{"formula": "fcc Rh(111) / one sheet of 2H-MoS2 / fcc Rh(111) junction", "case": "listed from the bottom up, matched at 4:3:4 surface cells, strained by up to 1.3%, each crystal's close-packed rows turned from the last one's by 30° then 30°, the two leads twinned, taking the sheet's zigzag rows", "xc": "r2SCAN+rVV10", "remark": "an idealized interface", "interlayer spacing (between the 2H-MoS2 and the upper Rh) [Å]": 2.21, "shortest S-Rh distance (between the 2H-MoS2 and the upper Rh) [Å]": 2.32, "shortest Mo-Rh distance (between the 2H-MoS2 and the upper Rh) [Å]": 3.79}
{"formula": "Cu-Al compound CuAl", "sg": "No. 12", "case": "0.2 at% Al above stoichiometry, axes chosen so that β = 125°", "xc": "RPBE + transition-state theory with r2SCAN vibrations", "remark": "the same calculation in r2SCAN missed its lab check on diffusion in compounds; leaves out a mechanism that could be faster; a lower path may exist", "Arrhenius activation energy at 300 °C of the net-transport (not tracer) diffusivity of whole formula units (along a) [eV]": 1.56, "log10 of the net-transport (not tracer) diffusivity of whole formula units in cm²/s at 100 °C (along a)": -20.9, "log10 of the net-transport (not tracer) diffusivity of whole formula units in cm²/s at 300 °C (along a)": -14.9, "log10 of the net-transport (not tracer) diffusivity of whole formula units in cm²/s at 400 °C (along a)": -12.8}
{"formula": "MgO (magnesium oxide)", "sg": "No. 225", "case": "platinum atom occupying a magnesium lattice site", "xc": "HSE06", "zero phonon line (hole capture at charge 0) [eV]": 3.30, "relaxation energy (hole capture at charge 0) [eV]": 1.48, "mean phonon energy (hole capture at charge 0) [meV]": 63, "lower bound on the Huang Rhys factor (hole capture at charge 0)": 23.5, "classical barrier to nonradiative capture (hole capture at charge 0) [eV]": 0.56, "emission peak if radiative (hole capture at charge 0) [eV]": 1.82}
{"formula": "a free-standing (001) film of 12 cation layers cut from polar orthorhombic (Pca21) ZrO2", "case": "polar axis c, with 2 H2O taken up on each face and 1 × (H⁺ taken off on the positive face and H⁺ added on the negative face) per 27 Å² cell", "xc": "r2SCAN+rVV10", "remark": "not checked against measurements; rough, as the bare film leaves this phase", "energy change from the bare film (per cell, taking up H2O, negative if favorable) [eV]": -7.431}
{"formula": "(01-12) surface of InF3", "case": "reaction In* + 3 F* → In vacancy + InF3(g) at a top In atom (originally bonded to 6 F), 1.17 nm^2 surface supercell", "xc": "r2SCAN+rVV10", "remark": "not checked against measurements", "desorption energy of the etch product [eV]": 5.08}
{"formula": "clean Si0.5Ge0.5(001)-2×1", "case": "band of the rock of SiH3 bonded to Si (mixed with the motion of the slab's own bonds; 2 modes per cell) at the reacting site after the step SiH4(g) → SiH3* + H* (at the two atoms of one dimer (bare Si and bare Si)), supercell cross-section 2.5 nm²", "xc": "r2SCAN+rVV10", "remark": "not checked against measurements; this method's intensities are noisy on Si and Ge, and weak ones by twofold or more; the product may have lower forms", "infrared intensity (per cell, field normal to the surface) [km/mol]": 2.7}
{"formula": "α-As2Se3", "case": "boron interstitial", "xc": "HSE06", "remark": "a lower state may be missing; this method missed its lab check", "transition level above valence band (+1/0) [eV]": 1.09, "transition level below conduction band (+1/0) [eV]": 0.97, "transition level above valence band (0/-1) [eV]": 1.34, "transition level below conduction band (0/-1) [eV]": 0.72}
{"formula": "the aqueous cleavage of the Zr-O bond of Zr(OH)3-OZr(OH)3 (a cluster model of ZrO2) by acid hydrolysis with H3O⁺", "case": "3 further explicit waters, etchant at 1 mol/L, hydrolysis", "xc": "ωB97M-V/C-PCM//B3LYP-D4", "remark": "this method missed its lab check; the metal has fewer neighbors than in many solids, so may react far more easily than its film; the metal may hold too few waters; ωB97M-V's barriers on metals are below measured ones; forms with a further bridge, which can be much lower, were left out", "Gibbs energy barrier at 25 °C (largest rise from the reactants or any minimum reached first) [kJ/mol]": 91.3, "log10 of the Eyring rate per bond in s⁻¹ (25 °C, 1 mol/L of etchant)": -3.2}
{"formula": "Zn diffusion along the Σ5 (210)[001] symmetric tilt grain boundary in fcc Cu", "xc": "RPBE", "remark": "the same calculation in r2SCAN missed its lab check", "segregation energy from its most stable site in bulk Cu (negative if bound) [eV]": -0.15}
{"formula": "gas-phase ion-pair formation e⁻ + Sb(NMe2) → Sb⁻ + NMe2⁺ + e⁻", "xc": "r2SCAN-D4//ωB97X-D3(BJ)", "remark": "not checked against measurements; a ground state's spin is unsure; the ion is taken intact, though it has a lower isomer", "thermochemical threshold energy at 0 K [eV]": 9.31}
{"formula": "α-quartz SiO2", "case": "boron interstitial, q = -1, point group C1", "xc": "r2SCAN", "bond length B-O (at the defect) [Å]": 1.314, "net spin moment [μB]": 0}
{"formula": "AlN (aluminum nitride)", "sg": "No. 216", "case": "In on Al's site at the intrinsic stacking fault on (111), charge state 0, relative to its bulk site", "xc": "PBEsol on rescaled r2SCAN geometries (VASP)", "remark": "not checked against measurements", "site energy (0.3 Å from the fault's middle towards the cation face, in hexagonal stacking) [eV]": 0.150, "site energy (2.2 Å from the fault's middle towards the anion face, in hexagonal stacking) [eV]": 0.059, "site energy (4.7 Å from the fault's middle towards the anion face, in cubic stacking) [eV]": -0.002}
{"formula": "(10-14) surface of MgCl2", "case": "reaction Mg(N2H4)2* + 2 Cl* → Mg vacancy + MgCl2(N2H4)2(g) at a top Mg atom (originally bonded to 5 Cl), 1.56 nm^2 surface supercell", "xc": "ωB97M-V//r2SCAN+rVV10", "remark": "not checked against measurements", "desorption energy of the etch product [eV]": 3.48}
{"formula": "Cu-Al compound CuAl2", "sg": "No. 140", "case": "iodine interstitial, lowest-energy site, I coordinated by 8 Al and 4 Cu, host Al pushed off lattice sites", "xc": "r2SCAN", "remark": "rough, from a coarse k-mesh", "relaxation volume [Å³]": 45.2}
{"formula": "gas-phase reaction AlH2(nPr) → AlH3 + propene", "xc": "transition-state theory on CCSD(T)//PBE0-D3(BJ)", "remark": "not checked against measurements", "log10 of the high-pressure rate constant in s⁻¹ (200 °C)": 0.0, "log10 of the high-pressure rate constant in s⁻¹ (300 °C)": 2.3, "log10 of the high-pressure rate constant in s⁻¹ (400 °C)": 3.8}
{"formula": "bare (110)-oriented molybdenum surface", "case": "ordered monolayer of the thiol C10H5F17S (R-SH → RS* + ½ H2, R = 1H,1H,2H,2H-perfluorodecyl), Γ = 2.86 molecules nm⁻², 1/cell", "xc": "rev-vdW-DF2", "number of gauche bonds in the tails [per cell]": 0, "mean number of bonds to the surface [per molecule]": 3, "mean bond length from the molecule's S to the surface's Mo [Å]": 2.47}
{"formula": "Al(C5H5)(N(CH3)2)2* decomposition to Al(N(CH3)2)2* and C5H5* on the Al/Ni-terminated NiAl(110) slab", "xc": "rev-vdW-DF2", "Al-C distance in the transition state (breaking bond) [Å]": 2.81, "magnitude of the transition state's imaginary frequency (rigid slab) [cm-1]": 119, "net Bader charge on the adsorbate in the transition state [e]": -0.24, "zero-point correction to the forward barrier [eV]": -0.08}
{"formula": "inward diffusion of N at the Si-terminated MnP-type RhSi(011) surface", "case": "axes b < a < c, 1.3 N atoms/nm², from its most stable site on the surface to that up to 2.15 Å deep", "xc": "BEEF-vdW + harmonic transition-state theory on rescaled rev-vdW-DF2 geometries and vibrations", "remark": "not checked against measurements", "log10 of the rate constant in s⁻¹ (200 °C)": -4.2, "log10 of the rate constant in s⁻¹ (300 °C)": -1.3, "log10 of the rate constant in s⁻¹ (400 °C)": 0.8}
{"formula": "host Al-O bond close to the interface of an amorphous Al2O3 film on amorphous In3GaZn2O8", "case": "2.8 Å into the amorphous Al2O3 from interface 2, total charge 0, reaction: among the atoms of Al-O + HF, a step that breaks O-Al, Al-O, Al-O and O-H and forms Al-O, Al-O and O-H", "xc": "r2SCAN", "remark": "one path at one site in one model; an end point may not be fully relaxed; not checked against measurements", "energy of the initial state relative to the neutral site alone and HF in the gas [eV]": -0.23, "energy of the final state relative to the neutral site alone and HF in the gas [eV]": -0.63}
{"formula": "W_i within the layer of freestanding monolayer WSe2 (2H phase) under a biaxial tensile strain of 4%", "xc": "rev-vdW-DF2", "remark": "such values missed their lab check", "transition level above valence band (+1/0) [eV]": 0.19, "transition level below conduction band (+1/0) [eV]": 0.90, "transition level relative to the vacuum level (+1/0) [eV]": -5.23}
{"formula": "gas-phase EI fragmentation Ga(NCO) + e⁻ → [NCO]⁺ + Ga + 2e⁻", "xc": "CCSD(T)//ωB97X-D3(BJ)", "remark": "not checked against measurements", "thermochemical threshold energy at 0 K [eV]": 16.33}
{"formula": "P42/nmc tetragonal HfO2, Cr on 6.25% of cation sites, compensating O vacancies on 1.56% of O sites", "case": "zero external stress, random alloy modelled by one Hf30Cr2O63 SQS", "xc": "r2SCAN", "remark": "not checked against measurements; the tetragonal cell is distorted, and is tetragonal only on average", "calculated band gap (counting any defect levels) [eV]": 2.32}
{"formula": "cleavage of the Si–O bond of SiH3-OH by HF in the presence of H3O⁺ in water", "case": "3 additional explicit water molecules, 1 M preassociated etchant, associative pathway", "xc": "r2SCAN-D4/SMD//B3LYP-D4", "remark": "this method missed its lab check", "Gibbs energy barrier at 25 °C (largest rise from the reactants or any minimum reached first) [kJ/mol]": 44.3, "log10 of the Eyring rate per bond in s⁻¹ (25 °C, 1 mol/L of preassociated etchant)": 5.0}
{"formula": "Si-terminated fluorite CoSi2(100) under a thin melt-quenched Al2O3 layer", "case": "layer of 49 atoms per nm², mean of 2 samples, 113 Å² surface cell", "xc": "r2SCAN", "remark": "not checked against measurements; a learned potential made the layer; the bare face reconstructs in this cell", "fraction of reflected electrons that keep their in-plane wavevector": 0.50, "fraction of electrons reflected into another band": 0.43}
{"formula": "stack of α-In2Se3 (fourfold side down), α-In2Se3 (fourfold side down) and α-In2Se3 (fourfold side up) (bottom to top) in AbBcA BcCaB CbAaC stacking", "case": "stacking written from the bottom layer up, anion sites capitalized", "xc": "rev-vdW-DF2", "remark": "not checked against measurements; rough, as the gap is nearly or fully closed", "spacing between the facing atomic planes of layers 1 and 2 (from the bottom) [Å]": 2.908, "spacing between the facing atomic planes of layers 2 and 3 (from the bottom) [Å]": 2.913}
{"formula": "OH-terminated amorphous Al2O3 (7.2 OH nm⁻²)", "case": "reaction O-H* + BuCCH → O-(BuCCH·H)* (BuCCH = 1-hexyne), simulation cell cross-section 1.11 nm²", "xc": "HSE06-D3(BJ)//r2SCAN+rVV10", "remark": "r2SCAN+rVV10 missed its lab check on barriers; includes a surface proton's move; one patch of a glass that a learned potential made; other bonds change too; the slab has a lower form", "activation barrier (from the adsorbed state) [eV]": 1.55}
{"formula": "gas-phase dissociative ionization e⁻ + Se(SMe)2 → Se(SMe)⁺ + SMe + 2 e⁻", "xc": "B2GP-PLYP-D3(BJ)//ωB97X-D3(BJ)", "remark": "not checked against measurements", "thermochemical threshold energy at 0 K [eV]": 10.53}
{"formula": "gaseous GaH2(PH3)⁻", "case": "singlet, anion of: dihydrido(phosphine)gallium", "xc": "ωB97X-D3(BJ)", "zero-point energy [eV]": 0.987, "lowest harmonic wavenumber [cm-1]": 68, "highest harmonic wavenumber [cm-1]": 2454}
{"formula": "V_O defect in the interface region of HfO2 on GaN(0001)", "case": "interface 1 between GaN (Ga face, (0001)) and amorphous HfO2, 2.5 Å into the HfO2, 3 Hf nearest neighbours", "xc": "HSE06", "remark": "one site in one model; a metastable level; the defect moves or rebonds away from this site; this method missed its lab check; includes rebonding", "mass-weighted displacement ΔQ between the charge states (+1/0) [amu^½ Å]": 13.0}
{"formula": "monoclinic HfO2", "case": "iridium atom occupying a hafnium lattice site, total spin moment of 1 μB in the -4 charge state and 0 μB in the -5 charge state, with a metastable structure in the -5 charge state", "xc": "DD-r2SCAN + one-dimensional multiphonon theory with HSE06 coupling", "remark": "one charge is never the lowest (negative U); an unsure charge correction; the repulsion is overstated; depends on where the coupling is taken; such values missed their lab check badly, and real capture can be far faster", "direct multiphonon capture cross-section at 300 K (electron capture at charge -4) [cm²]": 3.7e-23}
{"formula": "gaseous IrOCl4⁻", "case": "triplet, anion of: tetrachlorooxoiridium", "xc": "ωB97X-D3(BJ)", "Hirshfeld charge on the Ir atom [e]": 0.39, "Hirshfeld charge on the O atom [e]": -0.19, "Hirshfeld charge on each Cl atom [e]": -0.30, "Hirshfeld spin population on the Ir atom": 0.96, "Hirshfeld spin population on the O atom": 0.85, "Hirshfeld spin population on each Cl atom": 0.05}
{"formula": "Al2O3 (amorphous) between the (110) faces of two molybdenum electrodes", "case": "model's 48 Mo atoms bonded to 14 Mo in the electrode in a stack", "xc": "PBEsol on r2SCAN geometries", "remark": "atoms' shifts narrowly missed their lab check; one small model of the interface; the stack has a lower, rebuilt form", "mean initial-state Mo 3d binding-energy shift (relative to the mean line inside the electrode) [eV]": -0.02, "lowest initial-state Mo 3d binding-energy shift (relative to the mean line inside the electrode) [eV]": -0.09, "highest initial-state Mo 3d binding-energy shift (relative to the mean line inside the electrode) [eV]": 0.03}